titanium iridium silicide (TiIrSi) (P31m, no. 157), neutral vacancy on the Ti sublattice, 27-atom simulation cell, with respect to the elemental phases by BEEF-vdW (remark: doubtful: it includes the strain energy of another functional's geometry) => energy of formation 2.84 eV
MgTi4N5 (Immm), neutral N vacancy (site 2 of 3), 50-atom cell, from the pure elements by HSE (remark: doubtful: it includes the strain energy of another functional's geometry) => energy of formation 2.99 eV
TaCo4Ag intermetallic (F-43m, no. 216), neutral vacancy on the Ag sublattice, 24-atom simulation cell, with respect to the elemental phases by N12 (remark: doubtful: it includes the strain energy of another functional's geometry) => energy of formation 2.42 eV
HfNb2AlC2 (P63/mmc), neutral O interstitial, 48-atom cell, from the pure elements by r²SCAN => energy of formation -2.32 eV